First-principles data

crystal	case	functional	remark	result
amorphous InGaZnO4 (cooled at 270 K/ps)	O atom (bonded to 1 In, 1 Ga and 2 Zn; 1.76 Å from the defect) at an O vacancy (charge +2; the missing O was bonded to 1 In, 1 Ga and 1 Zn; nearest metals Zn at 1.7 Å, In at 2.1 Å, Ga at 2.9 Å, Zn at 3.2 Å and Zn at 3.5 Å)	LAK on r2SCAN geometries	such values missed their lab check; a learned potential made the glass; includes a lasting rearrangement of the glass	quadrupole coupling C_Q of ¹⁷O 2.18 MHz
amorphous multicomponent oxide with In, Ga and Zn cations in a mole ratio of 2:1:1	O atom (bonded to 3 In; 3.95 Å from the defect) at an O vacancy (charge 0; the missing O was bonded to 3 In and 1 Zn; nearest metals In at 1.8 Å, In at 2.0 Å, Zn at 2.1 Å, In at 2.6 Å and Ga at 3.3 Å)	HSE06 on r2SCAN geometries	such values missed their lab check; a learned potential made the glass	quadrupole coupling C_Q of ¹⁷O 4.65 MHz
amorphous ternary oxide containing gallium and zinc in a mole ratio of 1 to 1	O atom (bonded to 2 Ga and 1 Zn; to 1 Ga and 2 Zn without the defect; 1.95 Å from the defect) at an O vacancy holding two H (charge +2; as one H on metal and a hydroxyl; the missing O was bonded to 2 Ga and 1 Zn; nearest metals Ga at 1.7 Å, Ga at 2.1 Å, Zn at 2.2 Å, Zn at 3.3 Å and Zn at 3.5 Å)	r2SCAN	such values missed their lab check; a learned potential made the glass	quadrupole coupling C_Q of ¹⁷O 4.35 MHz; field-gradient asymmetry η 0.59
amorphous In2O3	O atom (bonded to 4 In; 2.78 Å from the defect) at interstitial H (charge -1; as H on metal; nearest metals In at 1.8 Å, In at 2.2 Å, In at 2.8 Å, In at 3.4 Å and In at 3.5 Å)	HSE06 on r2SCAN geometries	such values missed their lab check; a learned potential made the glass; usually not the lowest form at this charge	quadrupole coupling C_Q of ¹⁷O -2.16 MHz